DFT results

With r²SCAN, we obtain for HgF2 (Fm-3m) a net magnetic moment μ of 0.00 μ_B/atom. Calculations on orthorhombic RhRuAs2 (Pmn2_1) with r²SCAN yield a net magnetic moment μ of 0.00 μ_B/atom. Calculations on orthorhombic NiLa2O4 (Immm) with r2SCAN+U yield a net magnetic moment μ of 0.00 μ_B/atom. With r2SCAN+U, we obtain for tetragonal Co2TlKO4 (I-4) a net magnetic moment μ of 0.00 μ_B/atom. Calculations on monoclinic Ba2CaB2O6 (C2/m) with GGA-PBE yield a net magnetic moment μ of 0.00 μ_B/atom. With r²SCAN, we obtain for cubic KBrO3 (P2_13) a net magnetic moment μ of 0.00 μ_B/atom. Calculations on hexagonal LaH2 (P6_3mc) with r2SCAN+rVV10 yield a net magnetic moment μ of 0.24 μ_B/atom. Calculations on rhombohedral SnSb2Te4 (R-3m) with vdW-DF3-opt2 yield a net magnetic moment μ of 0.00 μ_B/atom. Calculations on Th7Pt3 (P63mc) with r2SCAN+rVV10 yield a net magnetic moment μ of 0.00 μ_B/atom. Calculations on rhombohedral ThOI2 (R3m) with r2SCAN+rVV10 yield a net magnetic moment μ of 0.00 μ_B/atom. Calculations on otavite (CdCO3) (R-3c) with r²SCAN yield a net magnetic moment μ of 0.00 μ_B/atom. With r2SCAN+rVV10, we obtain for δ′-Al3Li (Pm-3m) a net magnetic moment μ of 0.00 μ_B/atom.